Computed values

r2SCAN+SOC gives Ba2 F1 N2 in C2/c (+1% (001) biaxial strain) an electronic DOS in a window of about ±0.2 eV centered on the Fermi energy of 0.375 states/eV per atom. hybrid DFT (HSE06) predicts that LiSnN in P63mc (on the lattice of LiGeN) has a mean NN distance of 2.052 angstrom and an average nearest-neighbor distance at the 3-coordinate Sn site of 2.098 angstrom. hybrid DFT (HSE06) predicts that Cd1 Li1 Na1 Sn1 Te4 in I-4 has a mass density of 4.475 g cm⁻³, a mean NN distance of 2.812 angstrom, a lattice parameter a of 6.891 angstrom, a unit-cell parameter c of 12.05 angstrom, a mean bond length at the Na site for 4-fold coordination of 3.087 angstrom and a mean bond length at the Li site for 4-fold coordination of 2.793 angstrom. BEEF-vdW predicts that S5 Se3 Sn4 in P3m1 (remark: doubtful: it relaxed to a cell whose proportions differ from the given one's by over 8%) has a cell volume per atom of 27.1 Å³ per atom. r2SCANh gives Pt2 S2 Se4 Zr1 in C2/m a calculated E_g (direct) of 1.418 eV. DFT (r2SCAN) gives Al1 Ca1 Ga2 Zn1 in F222 a cell volume per atom of 19.1 Å³ per atom. DFT (PBEsol) gives Cs2Li4Br5Cl in I-42m a formation energy from the elements of -1.76 eV/atom. MN12-SX gives Al1 Ga1 N2 in Pmmn (-3% (100) biaxial strain) a calculated VBM–CBM gap of 4.05 eV. PET-MAD-S 1.6+D3(BJ) (machine-learned potential) predicts that As2 Ga3 In3 N4 in P3m1 has a G_H of 38.02 GPa, a Hill-averaged Young's modulus of 102.5 GPa, an elastic stiffness c11 of 158.4 GPa, an elastic stiffness c12 of 75.37 GPa, an elastic stiffness c13 of 87.13 GPa and an elastic stiffness c33 of 203.2 GPa. DFT (PBEsol) predicts that Ag3NbS2Se2 in Cmm2 has a compression modulus of 28 GPa. DFT (PBEsol) gives baddeleyite-type TiO2 in P2_1/c (applied [100]–[010] shear of +4.5%) a frequency of the lowest Γ-point optical mode (negative values denote imaginary frequencies) of 129.6 cm-1, an ε_∞ (isotropic average) of 7.621 and an orientationally averaged refractive index in the long-wavelength limit of 2.761. In the lab, unstrained TiO2 (phase not stated) shows a refractive index of 2.58. In the lab, unstrained TiO2 (rutile, P42/mnm) shows an electronic permittivity of 7.37 (weighted mean over directions). MACE-MPA-0 (machine-learned potential) gives VRhGa in I4mm a cell volume per atom of 14.0 Å³ per atom.